TiCrGaC (P-6m2) by r2SCAN meta-GGA -> Ti 3d electron count per atom (filled states) 2.8, titanium 3d band centre (filled states only, Fermi level at zero) -2.51 eV, Cr 3d electron count per atom (filled states) 5.0, chromium 3d band centre (filled states only, Fermi level at zero) -2.41 eV, Ga 4s electron count per atom (filled states) 1.2, gallium 4s band centre (filled states only, Fermi level at zero) -6.13 eV
Al1 Mn1 Pt1 (P6_3/mmc) by r2SCAN meta-GGA -> Mn 3d electron count per atom (filled states) 5.5, manganese 3d band centre (filled states only, Fermi level at zero) -3.20 eV, Pt 5d electron count per atom (filled states) 9.1, platinum 5d band centre (filled states only, Fermi level at zero) -4.08 eV, Al 3p electron count per atom (filled states) 2.5, aluminum 3p band centre (filled states only, Fermi level at zero) -3.96 eV
C12H14Cu3I3N4S (P-1) by r2SCAN+rVV10 -> H 1s electron count per atom (filled states) 0.6, occupied H 1s band center relative to the valence band maximum -6.66 eV, S 3p electron count per atom (filled states) 3.9, occupied S 3p band center relative to the valence band maximum -4.18 eV, I 5p electron count per atom (filled states) 5.5, occupied I 5p band center relative to the valence band maximum -2.63 eV
Al4 La3 Y1 (P4/mmm) by r2SCAN meta-GGA -> La 5d electron count per atom (filled states) 2.3, lanthanum 5d band centre (filled states only, Fermi level at zero) -1.91 eV, La 4f electron count per atom (filled states) 0.2, lanthanum 4f band centre (filled states only, Fermi level at zero) -1.05 eV, Y 4d electron count per atom (filled states) 2.2, yttrium 4d band centre (filled states only, Fermi level at zero) -2.08 eV
F1 O4 Se1 Tl3 (P-43m) by r2SCAN meta-GGA -> Tl 6s electron count per atom (filled states) 1.8, occupied Tl 6s band center relative to the valence band maximum -2.66 eV, Tl 6p electron count per atom (filled states) 0.5, occupied Tl 6p band center relative to the valence band maximum -3.13 eV, Se 4p electron count per atom (filled states) 1.4, occupied Se 4p band center relative to the valence band maximum -5.81 eV
Cr1 Ge2 O8 Pa1 (I-4m2) by r2SCAN+U -> Cr 3d electron count per atom (filled states) 3.9, occupied Cr 3d band center relative to the valence band maximum -2.08 eV, Pa 6d electron count per atom (filled states) 1.5, occupied Pa 6d band center relative to the valence band maximum -3.61 eV, Pa 5f electron count per atom (filled states) 1.4, occupied Pa 5f band center relative to the valence band maximum -2.31 eV
Cl4 Nb1 O1 Rb1 (C2) by r2SCAN+rVV10 -> Rb 4p electron count per atom (filled states) 6.0, occupied Rb 4p band center relative to the valence band maximum -8.37 eV, Nb 4d electron count per atom (filled states) 2.8, occupied Nb 4d band center relative to the valence band maximum -2.87 eV, O 2p electron count per atom (filled states) 4.6, occupied O 2p band center relative to the valence band maximum -2.56 eV
F6 Na2 Tc1 (P-3m1) by r2SCAN meta-GGA -> Tc 4d electron count per atom (filled states) 4.5, occupied Tc 4d band center relative to the valence band maximum -3.33 eV, F 2p electron count per atom (filled states) 5.6, occupied F 2p band center relative to the valence band maximum -4.11 eV
Bi4 S9 Sb2 (C2/c) by r2SCAN+rVV10 -> S 3p electron count per atom (filled states) 4.7, occupied S 3p band center relative to the valence band maximum -2.31 eV
Co1 Y8 (P-62m) by r2SCAN meta-GGA -> Y 4d electron count per atom (filled states) 2.1, yttrium 4d band centre (filled states only, Fermi level at zero) -0.96 eV, Co 3d electron count per atom (filled states) 7.9, cobalt 3d band centre (filled states only, Fermi level at zero) -1.56 eV
Ca3 In3 Rh2 (P-62m) by r2SCAN meta-GGA -> Rh 4d electron count per atom (filled states) 8.8, rhodium 4d band centre (filled states only, Fermi level at zero) -1.94 eV, In 5s electron count per atom (filled states) 1.4, indium 5s band centre (filled states only, Fermi level at zero) -5.65 eV, In 5p electron count per atom (filled states) 2.3, indium 5p band centre (filled states only, Fermi level at zero) -2.27 eV
F6 Ni1 Te1 (R-3) by r2SCAN+U -> F 2p electron count per atom (filled states) 5.6, occupied F 2p band center relative to the valence band maximum -4.07 eV
Pt1 Rh1 Ru1 Ti1 (Pmmm) by r2SCAN meta-GGA -> Pt 5d electron count per atom (filled states) 8.8, platinum 5d band centre (filled states only, Fermi level at zero) -4.09 eV
Cu2 Ga1 Sr1 (P6_3/mmc) by r2SCAN meta-GGA -> Cu 3d electron count per atom (filled states) 9.8, copper 3d band centre (filled states only, Fermi level at zero) -3.23 eV, Ga 4s electron count per atom (filled states) 1.4, gallium 4s band centre (filled states only, Fermi level at zero) -6.75 eV, Ga 4p electron count per atom (filled states) 3.2, gallium 4p band centre (filled states only, Fermi level at zero) -2.50 eV
CrFeAs4 (P2/m) by r2SCAN meta-GGA -> As 4p electron count per atom (filled states) 3.4, arsenic 4p band centre (filled states only, Fermi level at zero) -3.30 eV
Mo1 Ti4 (I4/m) by r2SCAN meta-GGA -> Ti 3d electron count per atom (filled states) 2.9, titanium 3d band centre (filled states only, Fermi level at zero) -1.18 eV, Mo 4d electron count per atom (filled states) 5.6, molybdenum 4d band centre (filled states only, Fermi level at zero) -1.74 eV
FrCm(SO4)2 (P-3) by r2SCAN meta-GGA -> per-atom curium 6d orbital population (occupied states) 1.1, mean energy of filled Cm 6d states referenced to the top of the valence band -4.61 eV, per-atom curium 5f orbital population (occupied states) 7.1, mean energy of filled Cm 5f states referenced to the top of the valence band -0.73 eV, S 3p electron count per atom (filled states) 1.2, occupied S 3p band center relative to the valence band maximum -6.39 eV
C10H24AlN3 (P-1) by r2SCAN+rVV10 -> N 2p electron count per atom (filled states) 3.4, occupied N 2p band center relative to the valence band maximum -4.47 eV, H 1s electron count per atom (filled states) 0.7, occupied H 1s band center relative to the valence band maximum -5.38 eV, Al 3p electron count per atom (filled states) 1.1, occupied Al 3p band center relative to the valence band maximum -2.45 eV
C10H16CaCuO10 (P-1) by r2SCAN+rVV10 -> O 2p electron count per atom (filled states) 4.8, occupied O 2p band center relative to the valence band maximum -3.83 eV
K2PaPuSe4 (P2/m) by r2SCAN+rVV10 -> K 3p electron count per atom (filled states) 6.0, potassium 3p band centre (filled states only, Fermi level at zero) -15.21 eV, Pa 6d electron count per atom (filled states) 2.4, Pa 5f electron count per atom (filled states) 1.9, protactinium 5f band centre (filled states only, Fermi level at zero) -1.13 eV, Pu 6d electron count per atom (filled states) 1.9
La4 Ru1 Sb1 (P2_1/m) by r2SCAN meta-GGA -> Sb 5s electron count per atom (filled states) 1.5, antimony 5s band centre (filled states only, Fermi level at zero) -9.33 eV, Sb 5p electron count per atom (filled states) 3.7, antimony 5p band centre (filled states only, Fermi level at zero) -2.62 eV
C14H11CdClN4S (P-1) by r2SCAN+rVV10 -> Cd 4d electron count per atom (filled states) 10, occupied Cd 4d band center relative to the valence band maximum -7.34 eV, C 2p electron count per atom (filled states) 2.6, occupied C 2p band center relative to the valence band maximum -5.43 eV, N 2p electron count per atom (filled states) 3.4, occupied N 2p band center relative to the valence band maximum -4.82 eV
Al1 Cs2 F5 (Pmn2_1) by r2SCAN meta-GGA -> Cs 5p electron count per atom (filled states) 5.9, occupied Cs 5p band center relative to the valence band maximum -4.99 eV, Al 3p electron count per atom (filled states) 0.5, occupied Al 3p band center relative to the valence band maximum -3.50 eV, F 2p electron count per atom (filled states) 5.7, occupied F 2p band center relative to the valence band maximum -1.94 eV
ordered Zr0.25Ti0.75Ru (Pmmm) by r2SCAN meta-GGA -> Zr 4d electron count per atom (filled states) 3.0, zirconium 4d band centre (filled states only, Fermi level at zero) -3.17 eV, Ti 3d electron count per atom (filled states) 2.7, titanium 3d band centre (filled states only, Fermi level at zero) -2.68 eV, Ru 4d electron count per atom (filled states) 7.4, ruthenium 4d band centre (filled states only, Fermi level at zero) -2.97 eV